First-principles data

GGA-PBEsol run on CaCN2 (space group R-3m) finished: cell length a = 3.653 Å, unit-cell parameter c = 14.78 Å, calculated density = 2.336 g/cm^3, average distance from each atom to its closest neighbor = 1.536 Å, minimum first-shell coordination distance d_min of Ca = 2.441 Å, longest Ca–X distance (X = first-shell neighbor) = 2.441 Å [expt.: a = 3.68, c = 14.88 Å (F5_1 type), density 2.29 g/cm³ (given as specific gravity)]
GGA-PBEsol run on Zn3S2Se (space group I-4m2) finished: cell length a = 3.856 Å, unit-cell parameter c = 16.34 Å, calculated density = 4.636 g/cm^3, average distance from each atom to its closest neighbor = 2.347 Å